{"formula": "Pb₃Cd₂S₅", "sg": "R3m", "xc": "HSE06", "calculated Eg (direct) [eV]": 1.719}
{"formula": "C₁₂H₆Te₆", "sg": "C2/c", "xc": "optB86b-vdW", "calculated Eg (direct) [eV]": 0.982}
{"formula": "K₂CdTiO₄", "sg": "I4̄", "case": "+2.25% [001]/[110] shear strain", "xc": "HSE06", "remark": "doubtful: it relaxed to a cell whose proportions differ from the given one's by over 8%", "calculated Eg (direct) [eV]": 4.820, "reciprocal of the direction-averaged inverse hole effective mass [m₀]": 4.641, "energy difference ΔE with respect to the unstrained lattice [meV atom⁻¹]": 0.753, "τ [GPa]": 0.603}
{"formula": "Sn₂BiNbO₆", "sg": "R3", "case": "+3% strain applied along the [112̄0] axis", "xc": "AK13", "calculated Eg (direct) [eV]": 2.744}
{"formula": "BaBF5", "sg": "Pmn21", "case": "+0.5% biaxial strain in the (001) plane", "xc": "PBEsol", "calculated Eg (direct) [eV]": 7.778}
{"formula": "Ga₅Al₂Sb₇", "sg": "I4̄m2", "xc": "HSE06", "calculated Eg (direct) [eV]": 1.052}
{"formula": "Mg₂InSbO₆", "sg": "R3", "case": "+2% strain applied along the [0001] axis", "xc": "PBEsol", "calculated Eg (direct) [eV]": 2.296}
{"formula": "BeCuGaSe₃", "sg": "Cc", "xc": "MS1", "calculated Eg (direct) [eV]": 1.225}